First-principles data

The 193Ir Mössbauer spectrum of CuPtIrMg3Y3 (P-6, No. 174) was studied in r2SCAN meta-GGA, where its iridium isomer shift referenced to metallic iridium equals 2.16 mm/s.
Within r2SCAN meta-GGA, the 193Ir Mössbauer spectrum of Zn3Ir2Sr3 (Cmcm, No. 63) is found to have an iridium isomer shift referenced to metallic iridium of 1.21 mm/s.
The 193Ir Mössbauer spectrum of IrFeZr2 (P4/mmm, No. 123) was studied in r2SCAN meta-GGA, where its iridium isomer shift referenced to metallic iridium equals 1.58 mm/s.
Within r2SCAN meta-GGA, the 193Ir Mössbauer spectrum of IrRh2Rb3Se6 (C2/m, No. 12) is found to have an iridium isomer shift referenced to metallic iridium of -1.07 mm/s.
The 193Ir Mössbauer spectrum of In3CuIr2Mg3 (P-62m, No. 189) was studied in r2SCAN meta-GGA, where its iridium isomer shift referenced to metallic iridium equals -0.29 mm/s.
Within r2SCAN meta-GGA, the 193Ir Mössbauer spectrum of ZnIr2Rh3 (P4/mmm, No. 123) is found to have an iridium isomer shift referenced to metallic iridium of 0.49 mm/s.
Within r2SCAN meta-GGA, the 193Ir Mössbauer spectrum of Ga3IrRh2Ti3 (P-62m, No. 189) is found to have an iridium isomer shift referenced to metallic iridium of 1.36 mm/s.
The 193Ir Mössbauer spectrum of Rh5Ir (C2/m) was studied in r2SCAN meta-GGA, where its iridium isomer shift referenced to metallic iridium equals 0.74 mm/s.
Within r2SCAN meta-GGA, the 193Ir Mössbauer spectrum of InMoIr2 (P4/mmm, No. 123) is found to have an iridium isomer shift referenced to metallic iridium of 0.28 mm/s.
Within r2SCAN meta-GGA, the 193Ir Mössbauer spectrum of AuIrHf2 (P4/mmm, No. 123) is found to have an iridium isomer shift referenced to metallic iridium of 1.52 mm/s.
The 193Ir Mössbauer spectrum of La4IrPtSe2 (P2/m) was studied in r²SCAN+rVV10, where its iridium isomer shift referenced to metallic iridium equals 3.76 mm/s.
Within r2SCAN meta-GGA, the 193Ir Mössbauer spectrum of La2IrAgZn4 (Amm2) is found to have an iridium isomer shift referenced to metallic iridium of 0.77 mm/s.